First-principles data

compound, space group, case, method, remark, result
InAl3PSb3, R3m, constrained to the GaAl3PSb3 lattice, HSE12s, -, calculated band gap 1.2 eV
MgLaNO, Pmc2_1, -, HSE, -, formation energy -2.0 eV/atom
BaVN3, Cmcm, -, r²SCAN, without LO-TO splitting, highest zone-center phonon 1151 cm-1
HfPt2S2Se4, C2/m, -, r2SCAN+D3(BJ), -, volume 22 Å³/atom